potassium strontium indium bromide (KSr2InBr6) (R3)
functional: r2SCAN+rVV10
me* (DOS): 0.95 m0
300 K effective density of conduction-band states NC: 2.3e+19 per cm³
spacing of the two lowest CBs: 0.89 eV
effective mass of holes: 4.8 m0
valence band DOS mass: 5.1 m0
effective density of states in the valence band at 300 K: 2.9e+20 per cm³

Cs3 F8 Te1 (I-42m)
functional: r2SCAN meta-GGA
me* (DOS): 6.2 m0
300 K effective density of conduction-band states NC: 3.9e+20 per cm³
energy separation to the next conduction band of the same spin: 4.30 eV
effective mass of holes: 12 m0
valence band DOS mass: 12 m0
effective density of states in the valence band at 300 K: 1.1e+21 per cm³

scandium molybdenum oxide (Sc2MoO6) (P4_2/mnm)
functional: r2SCAN meta-GGA
me* (DOS): 5.0 m0
300 K effective density of conduction-band states NC: 2.8e+20 per cm³
spacing of the two lowest CBs: 0.03 eV
effective mass of holes: 2.2 m0
valence band DOS mass: 2.2 m0
effective density of states in the valence band at 300 K: 8.1e+19 per cm³

strontium magnesium protactinium sulfide (Sr2MgPaS5) (Cmc2_1)
functional: r2SCAN meta-GGA
me* (DOS): 1.2 m0
300 K effective density of conduction-band states NC: 3.5e+19 per cm³
energy separation to the next conduction band of the same spin: 0.22 eV
valence band DOS mass: 25 m0
effective density of states in the valence band at 300 K: 3e+21 per cm³
separation of the two highest valence bands in the VBM spin channel: 0.00 eV

zinc-blende gallium monoarsenide (F-43m)
functional: r2SCAN meta-GGA
me* (DOS): 0.054 m0
300 K effective density of conduction-band states NC: 3.2e+17 per cm³
spacing of the two lowest CBs: 2.96 eV
effective mass of holes: 0.36 m0
valence band DOS mass: 1.2 m0
effective density of states in the valence band at 300 K: 3.4e+19 per cm³
measured: hole mass 0.48 m_e (zincblende, 298 K)

thallium indium vanadium bromide (Tl2InVBr6) (P-1)
functional: r2SCAN+U+rVV10
me* (DOS): 3.5 m0
300 K effective density of conduction-band states NC: 1.7e+20 per cm³
energy separation to the next conduction band of the same spin: 1.21 eV
effective mass of holes: 1.3 m0
valence band DOS mass: 1.9 m0
effective density of states in the valence band at 300 K: 6.6e+19 per cm³

C16H18OS (P-1)
functional: r2SCAN+rVV10
me* (DOS): 9.3 m0
300 K effective density of conduction-band states NC: 7.1e+20 per cm³
spacing of the two lowest CBs: 0.00 eV
effective mass of holes: 6.2 m0
valence band DOS mass: 5.0 m0
effective density of states in the valence band at 300 K: 2.8e+20 per cm³

C6H2F4 (C2/c)
functional: r2SCAN+rVV10
me* (DOS): 4.8 m0
300 K effective density of conduction-band states NC: 2.7e+20 per cm³
spacing of the two lowest CBs: 0.20 eV
effective mass of holes: 3.5 m0
valence band DOS mass: 11 m0
effective density of states in the valence band at 300 K: 9.1e+20 per cm³